PBEsol run on Al₂PAs (space group R3m), +2.4% biaxial strain in the (0001) plane finished: lattice parameter a = 4.036 Å, unit cell dimension c = 19.07 Å, D_calc = 2.960 g cm⁻³, mean nearest-neighbour distance = 2.411 Å, minimum distance from Al to its nearest neighbors = 2.373 Å, d_max from Al to its first coordination shell = 2.468 Å